DFT results

According to BEEF-vdW, the Cu_Zn defect (site 3 of 4) in Cd3 O7 Zn4 (space group Cm) (1 out of 12) has a M_tot per cell of 1.08 μ_B and a highest spin magnetic moment among all atomic sites of 0.574 μ_B.

At the r2SCAN level, the Te_Br defect in Br3 Fr1 Mn1 (space group P63/mmc) (1 out of 18) (remark: not the ground state) shows a M_tot per cell of 29 μ_B and a highest spin magnetic moment among all atomic sites of 4.597 μ_B.

According to r2SCAN, As substituting for Te (next to 1 Bi and 5 Sb) in a sheet of BiSb3Se4Te2 (1 in 4) (remark: doubtful: the moment doesn't fit the electron count, so bands are partly filled on this k-mesh) has a M_tot per cell of 0.768 μ_B and a highest spin magnetic moment among all atomic sites of 0.107 μ_B.

At the r2SCAN level, the V_As⁰ defect in Al5 As2 P3 (space group C2) (30-atom supercell) shows a M_tot per cell of 1 μ_B and a highest spin magnetic moment among all atomic sites of 0.075 μ_B.

At the LDA level, the V_P⁰ defect (site 2 of 7) in Al1 As1 In7 P7 (space group Pm) (32-atom supercell) (remark: doubtful) shows a M_tot per cell of 0.336 μ_B and a highest spin magnetic moment among all atomic sites of 0.065 μ_B.

According to HLE17, the O_F defect in CsCl-type KF (1 out of 16) has a M_tot per cell of 1 μ_B and a highest spin magnetic moment among all atomic sites of 0.785 μ_B.

At the r²SCAN+D3(BJ)-ATM level, the Ga_Cd defect (next to 4 S) in Cd1 S3 Se1 Zn3 (space group P3m1) (1 out of 8) (remark: doubtful: the moment doesn't fit the electron count, so bands are partly filled on this k-mesh) shows a M_tot per cell of 0.778 μ_B and a highest spin magnetic moment among all atomic sites of 0.203 μ_B.

At the optB86b-vdW level, the H_i⁰ defect in Cd1 Cl2 F1 K1 (space group P21/m) (30-atom supercell) shows a M_tot per cell of 1 μ_B and a highest spin magnetic moment among all atomic sites of 0.286 μ_B.

According to HSE12, Mn substituting for Cu in Cu2HgSnTe4 (space group I-42m) (1 in 8) has a M_tot per cell of 4.001 μ_B and a highest spin magnetic moment among all atomic sites of 4.459 μ_B.

According to r2SCAN, the V_Cl⁰ defect in Cl6 Hg1 Mn1 Rb2 (space group R-3) (30-atom supercell) (remark: not the ground state) has a M_tot per cell of 14 μ_B and a highest spin magnetic moment among all atomic sites of 4.447 μ_B.

According to r²SCAN+rVV10, the Hf_Cu defect in Cu2 Se4 Sn1 Zn1 (space group I-42m) (1 out of 8) (remark: doubtful) has a M_tot per cell of 0.996 μ_B.

According to vdW-DF2, Ru substituting for S (site 2 of 3) in HfS3 (space group P21/m) (4.17% Ru) has a M_tot per cell of 2 μ_B and a highest spin magnetic moment among all atomic sites of 1.289 μ_B.

At the r2SCAN level, a neutral Cu vacancy in CuSO4 (space group Pnma) (48-atom cell) (remark: not the ground state) shows a M_tot per cell of 8.987 μ_B and a highest spin magnetic moment among all atomic sites of 0.880 μ_B.

At the AM05 level, the V_As⁰ defect (next to 2 Al and 2 Ga) in Al1 As2 Ga5 N4 (space group Cm) (36-atom supercell) (remark: doubtful) shows a M_tot per cell of 0.216 μ_B and a highest spin magnetic moment among all atomic sites of 0.011 μ_B.

According to B1WC, the As_Se defect (site 2 of 2) in Bi1 Cu2 La1 O2 Se2 (space group P4mm) (1 out of 8) (remark: doubtful) has a M_tot per cell of 1 μ_B.

According to BEEF-vdW, V substituting for Ta in HfTaSnSe6 (space group P3m1) (1 in 4) has a M_tot per cell of 2.724 μ_B and a highest spin magnetic moment among all atomic sites of 1.953 μ_B.

At the r2SCAN level, the Cu_Hg defect in Cd1 Hg1 S2 (space group R3m) (1 out of 7) (remark: doubtful: the moment doesn't fit the electron count, so bands are partly filled on this k-mesh) shows a M_tot per cell of 0.778 μ_B and a highest spin magnetic moment among all atomic sites of 0.263 μ_B.

At the MS2 level, the V_F⁰ defect in F6 K1 Os1 (space group R-3) (24-atom supercell) shows a M_tot per cell of 8 μ_B and a highest spin magnetic moment among all atomic sites of 2.199 μ_B.

According to PBEsol, the Sr_La defect in orthorhombic LaGaO3 (1 out of 8) (remark: doubtful: the moment doesn't fit the electron count, so bands are partly filled on this k-mesh) has a M_tot per cell of 0.575 μ_B and a highest spin magnetic moment among all atomic sites of 0.036 μ_B.

At the BEEF-vdW level, the Te_Ga⁰ defect (site 4 of 4) in Ga4 S3 Te1 (space group P3m1) (32-atom supercell) (remark: doubtful: the moment doesn't fit the electron count, so bands are partly filled on this k-mesh) shows a M_tot per cell of 1.187 μ_B and a highest spin magnetic moment among all atomic sites of 0.205 μ_B.

According to PBEsol, the Cl_O defect in Br1 H1 O1 Sr1 (space group P63mc) (1 out of 8) has a M_tot per cell of 1 μ_B.

At the PBEsol level, Ge substituting for Ga (next to 4 P) in Ga3Al4P6As (space group R3m) (1 in 9) (remark: doubtful) shows a M_tot per cell of 0.374 μ_B and a highest spin magnetic moment among all atomic sites of 0.050 μ_B.

According to mBJ, the Sr_Ta defect in M-YTaO4 (space group C2/c) (1 out of 4) has a M_tot per cell of 1 μ_B and a highest spin magnetic moment among all atomic sites of 0.701 μ_B.

At the PBEsol level, the Hg_Cu defect in 2H-YCuO2 (1 out of 8) shows a M_tot per cell of 1 μ_B and a highest spin magnetic moment among all atomic sites of 0.190 μ_B.

At the LDA level, the V_Cu⁰ defect in Cu1 Ga1 O4 Pd1 (space group Imma) (28-atom supercell) (remark: doubtful) shows a M_tot per cell of 0.007 μ_B and a highest spin magnetic moment among all atomic sites of 0.012 μ_B.

According to PBEsol, the O_F defect (next to 1 Zn) in F4 Fr2 Zn1 (space group I4/mmm) (1 out of 20) has a M_tot per cell of 1 μ_B and a highest spin magnetic moment among all atomic sites of 0.751 μ_B.

According to PBEsol, the V_N⁰ defect (2-fold site) in C4 La1 N8 Rb1 Si1 (space group I-4) (30-atom supercell) (remark: doubtful: the cell isn't fully relaxed) has a M_tot per cell of 1 μ_B and a highest spin magnetic moment among all atomic sites of 0.158 μ_B.

At the r²SCAN+D3(BJ) level, the V_Ga⁰ defect (3-fold site) in Al4 Ga2 N3 P3 (space group P3m1) (48-atom supercell) (remark: doubtful: the moment doesn't fit the electron count, so bands are partly filled on this k-mesh) shows a M_tot per cell of 2 μ_B and a highest spin magnetic moment among all atomic sites of 0.526 μ_B.

At the SCAN+rVV10 level, W substituting for Sc in ScCo (space group Pm-3m) (1 in 16) (remark: doubtful: the moment doesn't fit the electron count, so bands are partly filled on this k-mesh) shows a M_tot per cell of 8.578 μ_B and a highest spin magnetic moment among all atomic sites of 1.186 μ_B.

According to PBEsol, the Na_Ti defect in baddeleyite-type TiO2 (1 out of 8) (remark: doubtful: the cell isn't fully relaxed) has a M_tot per cell of 1 μ_B and a highest spin magnetic moment among all atomic sites of 0.536 μ_B.

At the LDA level, the Cs_i⁰ defect in Cs5 F4 H1 (space group I4/m) (30-atom supercell) (remark: doubtful: the moment doesn't fit the electron count, so bands are partly filled on this k-mesh) shows a M_tot per cell of 0.759 μ_B and a highest spin magnetic moment among all atomic sites of 0.211 μ_B.

At the WC level, the B_C defect in C6 K2 N6 Pt1 (space group P-31m) (1 out of 18) shows a M_tot per cell of 1 μ_B and a highest spin magnetic moment among all atomic sites of 0.723 μ_B.